Task: estimate the RPBE ΔSCF on r²SCAN+rVV10 geometries result for a surface Pd atom (bonded to 9 Pd, and to N of the adsorbate; 0.1 Å above the adsorbate-free surface's top heavy atom; one of 2 alike) beside the adsorbed product of the step N2H4 → NHNH2* + H* (N2H4 dissociates at a bond to H) on bare Pd(111) (coverage 0.95 per nm²) (remark: the product may have lower forms).
Answer: Pd 3d5/2 binding energy (referenced to the Fermi level, calibrated to one measured line) 335.51 eV and ΔEB(Pd 3d5/2) relative to the substrate line 0.42 eV